First-principles data

Compound  System  Method  Backward pull on the departing fragment at 16.19 fs [eV/Å]  Backward pull on the departing fragment at 31.8 fs [eV/Å]  Backward pull on the departing fragment at 50.73 fs [eV/Å]  Backward pull on the departing fragment at 71.3 fs [eV/Å]  Backward pull on the departing fragment at 96.99 fs [eV/Å]  Backward pull on the departing fragment at 130.39 fs [eV/Å]
initially clean W(110) with 28.3 H atoms added per nm²  recoil ejection of WH from the surface, kick along the outward normal to the group WH as a whole, which has 10 W-W and 4 W-H bonds to the surface and whose W lies 1.73 Å below the highest atom, 0.85 nm² cell at 0 K, one trajectory after a recoil of 11.28 eV, the departing fragment being the kicked atoms with any ligands that hung on them, less any that have broken away  r2SCAN molecular dynamics  2.80  4.46  3.88  2.90  2.32  1.87